Compound	System	Functional	Bader charge of the Ce atom in charge state +3 [e]	Bader charge of the Ce atom in charge state +2 [e]	Bader charge of the Ce atom in charge state -1 [e]	Bader charge of the Ce atom in charge state -2 [e]
B-Nb2O5	cerium replacing niobium (Ce_Nb)	r²SCAN	2.47	2.47	2.46	2.33